Computed values

With r2SCAN on r2SCAN+rVV10 geometries, we obtain for a surface Ru atom (bonded to 9 Ru, and to Cl of the adsorbate; level with the adsorbate-free surface's top heavy atom; one of 7 alike) beside reacted WCl6 (split into Cl4W (on Ru) and 2 × Cl (on Ru)) on bare Ru(0001) surface (coverage 0.99 per nm²) (remark: other products may be lower) a Bader charge on Ru in the ground state of 0.11 e, a Q_Bader of Ru (final state, incl. core-hole charge) of -0.18 e and a highest minus lowest initial-state Ru 3d5/2 core-level shift (CLS) among like atoms of 0.16 eV.